Calculated properties

When an isolated H⁰–V⁰ atom pair (lowest electronic state found, relative to the separate atoms) is calculated with scalar-relativistic r²SCAN (remark: not checked against measurements; r2SCAN's free V atom has a configuration that isn't the lowest in CCSD(T)), the interaction potential at an internuclear distance of 0.8 Å is 12.92 eV, the interaction potential at an internuclear distance of 0.9 Å is 7.330 eV, the interaction potential at an internuclear distance of 1 Å is 3.671 eV, the interaction potential at an internuclear distance of 1.1 Å is 1.229 eV, the interaction potential at an internuclear distance of 1.2 Å is -0.393 eV and the interaction potential at an internuclear distance of 1.3 Å is -1.446 eV. When wurtzite-structure GaN with 16.7% of its cation sites occupied by In ((0001) film at +3% biaxial strain, one quasi-random Ga40In8N48 cell) is calculated with DFT-PBEsol (remark: not checked against measurements), the ε_11^S (static, ⊥ c) is 11.98 and the static relative permittivity ε_r along c at constant strain is 12.58. We ran G0W0@r²SCAN + r²SCAN relaxation energies on P at the Cu position in cuprite Cu2O (remark: spin-orbit coupling matters here, and is left out; a charge may not be stable; the carriers probably lie mostly on the host's atoms; not converged with the cell's size; not checked against measurements) and found that its double acceptor level (1−/2−) above E_v is 1.41 eV. When an O atom (bonded to 3 In and 1 Zn; 3.20 Å from the defect) at interstitial H (charge +1; as a hydroxyl; nearest metals In at 2.6 Å, In at 2.6 Å, In at 2.7 Å, In at 2.8 Å and In at 2.8 Å) in a-InZnO (In:Zn = 1:1) is calculated with DFT-r2SCAN (remark: not checked against measurements; a learned potential made the glass; includes a lasting rearrangement of the glass; without the cell's charged background, about 0.2 eV higher per unit of positive charge; with the core hole its sign may differ), the initial-state O 1s core-level shift (CLS) from the mean O binding energy in the defect-free film is -0.09 eV and the O 1s binding energy shift in the initial-state approximation, relative to the same atom without the defect is -0.08 eV. When the reaction O-SiMe3* + AlCl3 → O-AlCl2* + SiMe3Cl (inhibitor's displacement; following O-H* + SiMe3(NMe2) → O-SiMe3* + HNMe2; the grafted Si is bonded to one O of the surface) on α-cristobalite SiO2(101) with 4.9 single silanols per nm² (1.63 nm² cell) is calculated with rev-vdW-DF2//r²SCAN+rVV10 (remark: not checked against measurements; a higher saddle may lie on the way; other bonds change too), the activation energy with respect to the adsorbed reactant is 1.22 eV, the energy of the transition state above the separated reactants is -0.23 eV, the energy barrier of the reverse surface reaction, from adsorbed products is 1.09 eV and the E_a,overall incl. desorption (largest energy increase from any state to a later one) is 1.22 eV. When an O atom (bonded to 2 In and 1 Ga; 2.97 Å from the defect) at interstitial H (charge -1; as H on metal; nearest metals In at 1.8 Å, In at 2.0 Å, Ga at 2.8 Å, In at 3.0 Å and Ga at 3.7 Å) in a-InGaO (In:Ga = 3:1) is calculated with HSE06 on r²SCAN geometries (remark: such values missed their lab check; a learned potential made the glass; usually not the lowest form at this charge), the C_Q (e²qQ/h) of ¹⁷O is 5.96 MHz. When the nonpolar orthorhombic Pbcn polymorph of HfO2 in which V occupies 3.12% of the metal positions and N occupies 1.56% of the anion positions (stress-free, one quasi-random Hf31VO63N cell) is calculated with HSE06 on r²SCAN+rVV10 geometries (remark: not checked against measurements), the total energy difference with respect to the polar Pca2_1 polymorph is -13.9 meV per formula unit. When the C–Al complex (C_i–Al_Si) in diamond cubic Si (charge 0, C2v symmetry, atom: the defect's C, with 2 Si and 1 Al as neighbours) is calculated with DFT-r2SCAN, the largest principal self-force constant with all other atoms frozen is 33.5 eV/Å², the middle eigenvalue of the on-site force-constant matrix with all other atoms held fixed is 19.1 eV/Å² and the smallest eigenvalue of the on-site force-constant matrix with all other atoms held fixed is 3.16 eV/Å². When B1 MgO with 4 substitutional Be on the Mg sublattice per 16-formula-unit supercell (one quasi-random cell, (001) film at 0% biaxial strain, space group P1) is calculated with r²SCAN+rVV10 (remark: not checked against measurements), the energy of the strained cell relative to the stress-free cell is 0.0 meV per formula unit and the average in-plane stress (tensile positive) is 0.0 GPa. We ran harmonic transition-state theory on RPBE//rev-vdW-DF2 on RhCl(PF3)2* + Zn* → Rh(PF3)2* + ZnCl* on Rh(111) (remark: the saddle is only one stage's, and another may be higher; DFT didn't follow the whole path) and found that its log10 of the forward rate constant in site⁻¹ s⁻¹ at 200 °C and unit coverages is 13.0, its log10 of the forward rate constant in site⁻¹ s⁻¹ at 300 °C and unit coverages is 13.1, its log10 of the forward rate constant in site⁻¹ s⁻¹ at 400 °C and unit coverages is 13.1 and its log10 of the reverse reaction rate per site in s⁻¹ at unit coverages and 300 °C is 6.9. When the reaction C6H11* + H2O → C6H12O + H* at a full inhibitor layer of 3-hexyne (bound by hexyne + H* → C6H11*; 3.0 per nm²) on hydroxylated monoclinic ZrO2(-111), with 4.5 bridging OH per nm² (1.33 nm² cell) is calculated with optB88-vdW//r²SCAN+rVV10 (remark: r2SCAN+rVV10 missed its lab check on layers' densities and losses; a higher saddle may lie on the way), the energy barrier with respect to the adsorbed state is 2.67 eV and the saddle-point energy relative to the isolated reactants is 1.48 eV. When the gas-phase reaction CdBr2 → CdBr + Br is calculated with a collision-limit estimate on r²SCAN-D4//PBE0-D3(BJ) (remark: not checked against measurements), the common logarithm of an upper bound on the high-pressure-limit rate constant in s⁻¹ at 200 °C is -19.5, the common logarithm of an upper bound on the high-pressure-limit rate constant in s⁻¹ at 300 °C is -13.1 and the common logarithm of an upper bound on the high-pressure-limit rate constant in s⁻¹ at 400 °C is -8.6.